Calculated properties

electron-impact dissociative attachment of BCl2(NiPr2) gas forming BCl(NiPr2) and Cl⁻ by B2GP-PLYP-D3(BJ)//ωB97X-D3(BJ) (remark: not checked against measurements) => 0 K thermochemical limit for the reaction 1.48 eV
gas-phase dissociative electron attachment e⁻ + Pt(MeCp)Me2(NH2) → PtMe2(NH2) + MeCp⁻ by PBE0-D3(BJ)//ωB97X-D3(BJ) (remark: not checked against measurements) => 0 K thermochemical limit for the reaction 0.93 eV
gas-phase dissociative ionization e⁻ + SiCl3(OiPr) → SiCl2(OiPr)⁺ + Cl + 2 e⁻ by CCSD(T)//ωB97X-D3(BJ) (remark: not checked against measurements) => 0 K thermochemical limit for the reaction 11.87 eV
gas-phase ion-pair formation e⁻ + LaH(iPr)2 → La(iPr)2⁺ + H⁻ + e⁻ by PBE0-D3(BJ)//ωB97X-D3(BJ) (remark: not checked against measurements) => 0 K thermochemical limit for the reaction 6.61 eV
the gas-phase dissociative electron attachment e⁻ + InCl(NMe3) → In(NMe3)⁻ (as loosely held pieces) + Cl by PBE0-D3(BJ)//ωB97X-D3(BJ) (remark: not checked against measurements) => 0 K thermochemical limit for the reaction 4.41 eV
gas-phase dissociative electron attachment e⁻ + HiPr-fmd → (CH3)2CHNHCHNC(CH3)2⁻ + H, parent molecule: N,N'-diisopropylformamidine by CCSD(T)//ωB97X-D3(BJ) (remark: not checked against measurements) => 0 K thermochemical limit for the reaction 3.55 eV
gas-phase dissociative ionization e⁻ + Sb(NMe2)3 → Sb(NMe2)2 + NMe2⁺ (rearranged) + 2 e⁻ by B2GP-PLYP-D3(BJ)//ωB97X-D3(BJ) (remark: not checked against measurements) => 0 K thermochemical limit for the reaction 8.09 eV
gas-phase dissociative ionization e⁻ + NbF5(NCMe) → NbF4(NCMe) + F⁺ + 2 e⁻, NCMe: acetonitrile by r2SCAN-D4//ωB97X-D3(BJ) (remark: not checked against measurements) => 0 K thermochemical limit for the reaction 23.03 eV
gas-phase dissociative ionization e⁻ + ScH(NMe2)2 → ScH(NMe2) + NMe2⁺ (rearranged) + 2 e⁻ by CCSD(T)//ωB97X-D3(BJ) (remark: not checked against measurements) => 0 K thermochemical limit for the reaction 9.78 eV
the gas-phase dissociative electron attachment e⁻ + SnH(OMe)3 → SnH(OMe)2⁻ + OCH3 by CCSD(T)//ωB97X-D3(BJ) (remark: not checked against measurements) => 0 K thermochemical limit for the reaction 0.81 eV
dipolar dissociation (DD) of an isolated TaCl4(NiPr2) molecule by electron impact to give TaCl4⁻ and isomerized NiPr2⁺ by PBE0-D3(BJ)//ωB97X-D3(BJ) (remark: not checked against measurements; a ground state's spin is unsure) => 0 K thermochemical limit for the reaction 6.07 eV
gas-phase ion-pair formation e⁻ + LaCp2H → LaCpH⁺ + Cp⁻ + e⁻ by r2SCAN-D4//ωB97X-D3(BJ) (remark: not checked against measurements) => 0 K thermochemical limit for the reaction 7.44 eV
the gas-phase dissociative electron attachment e⁻ + GaMe2(iPr-amd) → GaMe(iPr-amd) + CH3⁻, iPr-amd: N,N'-diisopropylacetamidinato by PBE0-D3(BJ)//ωB97X-D3(BJ) (remark: not checked against measurements) => 0 K thermochemical limit for the reaction 3.32 eV
gas-phase dissociative ionization e⁻ + Pt(MeCp)Me2(NH2) → Pt(MeCp)Me2⁺ + NH2 + 2 e⁻ by ωB97M-V//ωB97X-D3(BJ) (remark: not checked against measurements) => 0 K thermochemical limit for the reaction 8.82 eV
dipolar dissociation (DD) channel e⁻ + TiCl3(NCO) → Cl⁻ + [TiCl2(NCO)]⁺ + e⁻ (gas phase) by CCSD(T)//ωB97X-D3(BJ) (remark: not checked against measurements; some of this molecule's thresholds have a large triples correction) => 0 K thermochemical limit for the reaction 9.07 eV
gas-phase dissociative electron attachment e⁻ + VPhCl3 → VPhCl2⁻ + Cl by B2GP-PLYP-D3(BJ)//ωB97X-D3(BJ) (remark: not checked against measurements) => 0 K thermochemical limit for the reaction 1.19 eV
the gas-phase dissociative electron attachment e⁻ + VCl3(OSiMe3) → VCl2(OSiMe3) + Cl⁻ by B2GP-PLYP-D3(BJ)//ωB97X-D3(BJ) (remark: not checked against measurements) => 0 K thermochemical limit for the reaction -0.10 eV
Cr(CO)4(PF3)⁻ + CO channel of dissociative attachment to Cr(CO)5(PF3) in the gas phase by PBE0-D3(BJ)//ωB97X-D3(BJ) (remark: not checked against measurements) => 0 K thermochemical limit for the reaction -0.46 eV
gas-phase electron-impact dissociative ionization Cr(CO)4(PF3) + e⁻ → CO⁺ + Cr(CO)3(PF3) + 2e⁻ by r2SCAN-D4//ωB97X-D3(BJ) (remark: not checked against measurements) => 0 K thermochemical limit for the reaction 15.79 eV
NbF5⁻ + H2O channel of dissociative attachment to NbF5(OH2) in the gas phase by CCSD(T)//ωB97X-D3(BJ) (remark: not checked against measurements) => 0 K thermochemical limit for the reaction -1.08 eV
gas-phase dissociative ionization e⁻ + TeCl(OtBu) → Te(OtBu)⁺ + Cl + 2 e⁻ by B2GP-PLYP-D3(BJ)//ωB97X-D3(BJ) (remark: not checked against measurements) => 0 K thermochemical limit for the reaction 10.52 eV
gas-phase dissociative ionization e⁻ + Cu(nacnac)(C2H4) → Cu(C2H4)⁺ + nacnac + 2 e⁻, nacnac: N,N'-dimethyl-2,4-pentanediiminato by B2GP-PLYP-D3(BJ)//ωB97X-D3(BJ) (remark: not checked against measurements; spin-contaminated) => 0 K thermochemical limit for the reaction 10.98 eV
the gas-phase dissociative ionization e⁻ + BMe3(thf) → BMe3 + THF⁺ + 2 e⁻, thf: tetrahydrofuran by r2SCAN-D4//ωB97X-D3(BJ) (remark: not checked against measurements) => 0 K thermochemical limit for the reaction 9.18 eV
gas-phase dissociative electron attachment e⁻ + AsMe2(NHtBu) → AsMe2⁻ + NHtBu by ωB97M-V//ωB97X-D3(BJ) (remark: not checked against measurements) => 0 K thermochemical limit for the reaction 2.08 eV
gas-phase dissociative electron attachment e⁻ + MoCp(NO) → MoCp + NO⁻ by CCSD(T)//ωB97X-D3(BJ) (remark: not checked against measurements; some of this molecule's thresholds have a large triples correction; a ground state's spin is unsure) => 0 K thermochemical limit for the reaction 3.56 eV
the gas-phase dissociative ionization e⁻ + Pt(OH)(acac) → Pt(OH)⁺ + acac + 2 e⁻, acac: acetylacetonato by ωB97M-V//ωB97X-D3(BJ) (remark: not checked against measurements) => 0 K thermochemical limit for the reaction 12.49 eV
gas-phase dissociative ionization e⁻ + W(O)Et4 → WEt4⁺ (rearranged) + O + 2 e⁻ by B2GP-PLYP-D3(BJ)//ωB97X-D3(BJ) (remark: not checked against measurements) => 0 K thermochemical limit for the reaction 12.75 eV
the gas-phase dissociative electron attachment e⁻ + Si(CH2tBu)Cl3 → Si(CH2tBu)Cl2⁻ + Cl by CCSD(T)//ωB97X-D3(BJ) (remark: not checked against measurements) => 0 K thermochemical limit for the reaction 2.49 eV
gas-phase dissociative electron attachment e⁻ + NiCl2(tmeda) → NiCl2⁻ + tmeda, tmeda: tetramethylethylenediamine by B2GP-PLYP-D3(BJ)//ωB97X-D3(BJ) (remark: not checked against measurements) => 0 K thermochemical limit for the reaction -0.87 eV
gas-phase dissociative electron attachment e⁻ + Zr(SiMe3)(OMe)3 → Zr(SiMe3)(OMe)2 + OCH3⁻ by r2SCAN-D4//ωB97X-D3(BJ) (remark: not checked against measurements) => 0 K thermochemical limit for the reaction 3.60 eV
gas-phase ion-pair formation e⁻ + InH2(NMe2) → InH2⁻ + NMe2⁺ (rearranged) + e⁻ by PBE0-D3(BJ)//ωB97X-D3(BJ) (remark: not checked against measurements) => 0 K thermochemical limit for the reaction 7.13 eV
gas-phase dissociative electron attachment e⁻ + Ti(NMe2)3(SMe) → Ti(NMe2)3⁻ + SMe by B2GP-PLYP-D3(BJ)//ωB97X-D3(BJ) (remark: not checked against measurements; a ground state's spin is unsure) => 0 K thermochemical limit for the reaction 3.70 eV